Ni2AgCu4 (No. 44) by PBEsol → formation energy per atom 0.08 eV per atom
ordered TaPtAl0.5In0.5 (No. 115) by HSE06 → formation energy per atom -0.69 eV per atom
TiWAs (No. 189) by MACE-MPA-0 (machine-learned potential) → formation energy per atom -0.38 eV per atom
TaCoCu2 (No. 59) by r2SCAN → formation energy per atom 0.02 eV per atom
NbZrInC (No. 164) by SevenNet-l3i5 (machine-learned potential) → formation energy per atom -0.58 eV per atom
Sn4Ge2Se3Te3 (No. 10) by PBEsol → formation energy per atom -0.34 eV per atom
YSc4InN6 (P3m1) by MACE-MPA-0 (machine-learned potential) → formation energy per atom -1.52 eV per atom
NiCu6 (No. 148) by HSE06 → formation energy per atom 0.03 eV per atom
ordered Sn0.25Si0.75BiS (No. 1) by r²SCAN+D3(BJ) (remark: doubtful: it includes the strain energy of another functional's geometry) → formation energy per atom -0.23 eV per atom
AuCu3-type LaPd3 by r2SCAN → formation energy per atom -0.83 eV per atom
CrGa (No. 129) by MACE-MPA-0 (machine-learned potential) → formation energy per atom 0.03 eV per atom
BeFeSi (No. 107) by SevenNet-l3i5+D3(BJ) (machine-learned potential) → formation energy per atom -0.44 eV per atom
Mn3Rh (No. 115) by BEEF-vdW (remark: doubtful: it includes the strain energy of another functional's geometry) → formation energy per atom -0.04 eV per atom
TiWIrCu (No. 6) by HSE06 (remark: doubtful: it includes the strain energy of another functional's geometry) → formation energy per atom -0.17 eV per atom
Cu4S3 (No. 141) by PBEsol → formation energy per atom -0.05 eV per atom
In2AlAs3 (No. 63) by MACE-MPA-0 (machine-learned potential) → formation energy per atom -0.07 eV per atom